{"formula": "RbScO2", "sg": "#166", "case": "CB electrons", "xc": "HSE06 with spin–orbit coupling", "(PF/τ)_max (300 K) [×10¹⁰ W/(m K² s)]": 11, "(PF/τ)_max (600 K) [×10¹⁰ W/(m K² s)]": 31, "(PF/τ)_max (900 K) [×10¹⁰ W/(m K² s)]": 56}